A Zn atom (neighbours O at 1.94, 1.96, 1.99 and 2.03 Å; H at 1.81 Å; nearest metal Zn at 2.84 Å; 1.81 Å from the defect) at interstitial H (charge 0; as H on metal; nearest metals Zn at 1.8 Å, Zn at 2.4 Å, Ga at 2.7 Å, Ga at 2.8 Å and In at 3.3 Å) in amorphous mixed oxide of indium, gallium and zinc in the atomic proportions 1:3:6 was studied in HSE06 on r2SCAN geometries (remark: a learned potential made the glass; the structure isn't a minimum in HSE06; this form is never the stable one in HSE06), where its s-projected atomic spin population (PAW sphere) equals -0.010 electrons, its spin-up minus spin-down p occupancy of the atom's PAW sphere equals 0.003 electrons and its d-projected spin population within the atomic PAW sphere equals 0.060 electrons.